According to DFT-PBEsol, Ni_6 cluster on β-Si3N4(10-10) with 4.5 NH2 and 4.5 NH groups per nm² (adsorption only, no surface reaction) (remark: the same calculation in r2SCAN+rVV10 missed its lab check; an atom lies within the surface; the program warned about an electronic state; the flat form isn't level) has a relative energy of the upright or heaped isomer with respect to the flat-lying isomer of -0.80 eV.